Simulation summary

We ran MACE-MPA-0 (machine-learned potential) on intermetallic Co4Pt5Cu in P4/mmm, no. 123 (+1% equibiaxial strain in (001)) and found that its E_strained − E_unstrained is 2.264 meV per atom and its mean biaxial stress (tension positive) is 2.611 GPa.
We ran PBEsol+SOC on PbReF6 (lead rhenium fluoride) in R-3, no. 148 and found that its largest local spin magnetic moment μ_spin is 2.348 Bohr magnetons and its largest orbital moment magnitude on any atom is 0.149 Bohr magnetons.
When intermetallic FeCo4Pd in P3m1, no. 156 is calculated with SCAN+rVV10 (remark: doubtful: it includes the strain energy of another functional's geometry), the formation energy is 0.05 eV/atom.
When intermetallic V6RuPd in Pm-3, no. 200 is calculated with r2SCAN, the electronic density of states near the Fermi level (within about 0.2 eV) is 0.767 states/eV per atom.
We ran r2SCAN on BeCd2SSe2 in Cm, no. 8 and found that its volume per atom is 23.3 Å³ per atom.
When InGaAl3Sb5 (indium gallium aluminum antimonide) in R3m, no. 160 (-1.5% equibiaxial strain in (0001)) is calculated with HSE06, the calculated lowest direct bandgap is 1.047 eV.
In the lab, PbSnO3 (phase not stated) shows a density of 8.1 g/cm³. We ran r2SCAN on PbSnO3 (lead tin oxide) in P4mm, no. 99 and found that its unit cell dimension a is 4.086 angstrom, its c-axis length is 4.124 angstrom, its crystal density is 9.016 g/cm³ and its ⟨dNN⟩ is 2.143 angstrom.
We ran M08-HX on BTe in Fmm2, no. 42 (shear strain of +2.25% between the [010] and [100] directions) (remark: doubtful: the k-points may have missed a band edge, or a crossing of bands) and found that its calculated band-gap energy is 3.83 eV.
When intermetallic MnFe3Pb4 in R3, no. 146 is calculated with PET-OMat-S (machine-learned potential) (remark: without LO-TO splitting), the highest-frequency Γ mode without LO–TO splitting is 184 cm⁻¹.
When 1T-HfTe2 in P-3m1, no. 164 is calculated with OFR2, the electronic density of states near the Fermi level (within about 0.2 eV) is 0.202 states/eV per atom and the mean Fermi speed is 3.673 10⁵ m/s.
We ran PET-OMAD-S (machine-learned potential) on SrAg2S2 (strontium silver sulfide) in P-3m1, no. 164 and found that its bulk modulus K is 63 GPa.
When intermetallic Ti3MnPt12 in Im-3m, no. 229 (in the unit cell of MnCr3Pt12) is calculated with r2SCAN, the ⟨dNN⟩ is 2.741 angstrom and the mean bond length between the Ti site and its 12 nearest neighbours is 2.751 angstrom.